LaAuS₂ in C2/m, (010) surface plane, 9.2 Å film; MACE-MPA-0 (machine-learned potential); surface energy 0.5 J/m²
BPSe₄ in I4̄, (100) surface plane, 11.2 Å film; HSE06; surface energy 0.3 J/m²
Au₄GeBi₂ in P2₁/m, (110) surface plane, 9.0 Å film; r2SCAN (remark: doubtful: it includes the strain energy of another functional's geometry); surface energy 0.3 J/m²
Nb₂Co₃Ag in Ama2, (010) surface plane, 4.1 Å film; PBEsol; surface energy 2.3 J/m²
GaAl₂B₂N₅ in Imm2, (010) surface plane, 14.3 Å film; r2SCAN; surface energy 3.0 J/m²
lead metastannate (PbSnO₃) in C2/m, (100) surface plane, 12.6 Å film; WC (remark: doubtful: it includes the strain energy of another functional's geometry); surface energy 0.3 J/m²
Pt₆Ge₃Si in Amm2, (010) surface plane, 3.5 Å film; r2SCAN; surface energy 0.8 J/m²
Sr₂Bi₂O₂Te₃ in C2/m, (010) surface plane, 8.5 Å film; WC (remark: doubtful: it includes the strain energy of another functional's geometry); surface energy 0.6 J/m²
Fe₅Sn in C2/m, (010) surface plane, 8.2 Å film; PBEsol; surface energy 2.1 J/m²
Cu₂PSe₄ in I4̄2m, (101) surface plane, 9.7 Å film; LDA (remark: doubtful: it includes the strain energy of another functional's geometry); surface energy 0.4 J/m²
SrPdCuGe2 in I-4m2, (100) surface, 8.6 Å film; PET-OMAD-S (machine-learned potential); surface energy 1.0 J/m²
InPd4Sb3 in Imm2, (010) surface, 16.8 Å film; MS-B86bl (remark: doubtful: it includes the strain energy of another functional's geometry); surface energy 1.1 J/m²